DFT results

trigonal MnCeTeO6 (P-31c) by r²SCAN+U -> bulk modulus K 152 GPa
monoclinic ZrIn2Se3 (P2_1/m) by r²SCAN+rVV10 -> bulk modulus K 24 GPa
orthorhombic Ga3Ti10Sb3 (Fmm2) by DFT (r2SCAN) -> bulk modulus K 126 GPa
L11 NiCu (R-3m) by DFT (r2SCAN) -> bulk modulus K 194 GPa
rhombohedral Ca3GeN3 (R-3) by DFT (r2SCAN) -> bulk modulus K 82 GPa
triclinic Ti2ZrCaO7 (P-1) by DFT (r2SCAN) -> bulk modulus K 174 GPa
D022 vanadium trialuminide by DFT (r2SCAN) -> bulk modulus K 132 GPa
PbZrO4 (I41/a) by DFT (r2SCAN) -> bulk modulus K 172 GPa
Ba2Zn2Sb3 (C2/m) by r²SCAN+rVV10 -> bulk modulus K 42 GPa
tetragonal RbLaSiC4N8 (I-4) by r²SCAN+rVV10 -> bulk modulus K 24 GPa
monoclinic InZnAgS3 (Cm) by r²SCAN+rVV10 -> bulk modulus K 68 GPa
tetragonal Cr4Mo (I4/m) by DFT (r2SCAN) -> bulk modulus K 124 GPa
Ti8O13 (R-3) by r²SCAN+rVV10 -> bulk modulus K 182 GPa
orthorhombic Zn2IrMg (Cmcm) by DFT (r2SCAN) -> bulk modulus K 92 GPa
hexagonal GaCdDy (P-62m) by DFT (r2SCAN) -> bulk modulus K 77 GPa
tetragonal TiZr2Si2 (P4/mbm) by DFT (r2SCAN) -> bulk modulus K 140 GPa